Crystal; Space group; expt.; Method; Result
YbIr2; Fd-3m; -; r2SCAN; "density 17.57 g/cm³; energy above competing phases -186 meV/atom; cohesive energy 6.16 eV/atom; states at Fermi level 1.95 per eV per atom"
vacancy-ordered double perovskite Cs2TcCl6; Fm-3m; -; r2SCAN+rVV10; "density 3.65 g/cm³; energy above competing phases -177 meV/atom; cohesive energy 3.58 eV/atom"
barium monofluorophosphate; Pnma, no. 62; -; r2SCAN+rVV10; "density 4.41 g/cm³; energy above competing phases 6 meV/atom; cohesive energy 5.70 eV/atom"
SrGeO3; Pm-3m; SrGeO3 (triclinic, P-1): density 4.47 g/cm³ (direct density measurement); r2SCAN; density 6.27 g/cm³
Mn3 Rb2 Te4; Ccce, no. 68; -; r2SCAN+rVV10; "density 4.76 g/cm³; energy above competing phases -61 meV/atom; cohesive energy 3.36 eV/atom"
Rh7 Sc4 Si6; Im3̄m, no. 229; -; r2SCAN; "density 6.93 g/cm³; energy above competing phases -9 meV/atom; cohesive energy 5.95 eV/atom; states at Fermi level 0.47 per eV per atom"
Fe1 H3 La1; Pm3̄m, no. 221; -; r2SCAN; "density 6.39 g/cm³; cohesive energy 3.49 eV/atom; states at Fermi level 0.048 per eV per atom"
Cr2 Lu2 O7; P4₁2₁2, no. 92; -; r2SCAN+U; "density 6.74 g/cm³; energy above competing phases 85 meV/atom"
As1 Ge1 H3 O6; P6₃, no. 173; -; r2SCAN+rVV10; "density 4.22 g/cm³; energy above competing phases 32 meV/atom; cohesive energy 4.18 eV/atom"
Co1 Si1 W1; Imma, no. 74; -; r2SCAN; "density 12.53 g/cm³; energy above competing phases 9 meV/atom; cohesive energy 6.13 eV/atom; states at Fermi level 0.46 per eV per atom"
GeSb4Te4; P-3m1; GeSb4Te4 (trigonal): density 6.507 g/cm³ (calculated from X-ray cell); r2SCAN+rVV10; "density 6.40 g/cm³; energy above competing phases 23 meV/atom; cohesive energy 2.88 eV/atom; states at Fermi level 0.03 per eV per atom"
ordered Mg₀.₅Zn₀.₅O; P4/mmm, no. 123; -; r2SCAN; "density 5.30 g/cm³; energy above competing phases 47 meV/atom; cohesive energy 4.47 eV/atom"
Au1 Sc1 Si1; F4̄3m, no. 216; -; r2SCAN+rVV10; "density 7.75 g/cm³; energy above competing phases 82 meV/atom; cohesive energy 5.01 eV/atom"
2H-LiNbSe₂; -; -; vdW-DF-cx; density 5.99 g/cm³
N4 Si2 Sr1 Zn1; P6̄2c, no. 190; -; r2SCAN; "density 4.14 g/cm³; energy above competing phases 1 meV/atom; cohesive energy 5.15 eV/atom"
Bi6 Br8 Mg3 Te2; P1̄, no. 2; -; r2SCAN; "density 5.96 g/cm³; energy above competing phases 55 meV/atom; cohesive energy 2.72 eV/atom"
LaCo3H; R3m; -; r2SCAN; "density 7.01 g/cm³; cohesive energy 4.22 eV/atom; states at Fermi level 0.692 per eV per atom"
NaAg2TaS4; P-42m; -; r2SCAN; "density 3.56 g/cm³; energy above competing phases 17 meV/atom; cohesive energy 4.14 eV/atom"
K1 Li1 Mn2 O5; P1, no. 1; -; PBEsol; density 3.80 g/cm³
Mn1 Na1 Te2; Fd3̄m, no. 227; Mn1 Na1 Te2 (P3m1): density 4.068 g/cm³ (single crystal, X-ray density, single-crystal X-ray diffraction); r2SCAN; "density 5.16 g/cm³; energy above competing phases 60 meV/atom; cohesive energy 2.91 eV/atom; states at Fermi level 0.52 per eV per atom"
YAu8In; Pm; -; PBE; "density 15.37 g/cm³; energy above competing phases 17 meV/atom; cohesive energy 3.42 eV/atom; states at Fermi level 0.31 per eV per atom"
Al2 Mg1 Si2; P3̄m1, no. 164; -; r2SCAN; "density 2.34 g/cm³; energy above competing phases 38 meV/atom; cohesive energy 3.67 eV/atom; states at Fermi level 0.13 per eV per atom"
Hf1 Os2 Sn1; Fm3̄m, no. 225; -; r2SCAN; "density 16.84 g/cm³; energy above competing phases 64 meV/atom; cohesive energy 6.79 eV/atom"
Bi2 O7 Te2 Th3; P3̄m1, no. 164; -; r2SCAN+rVV10; "density 9.29 g/cm³; energy above competing phases 53 meV/atom; cohesive energy 6.41 eV/atom"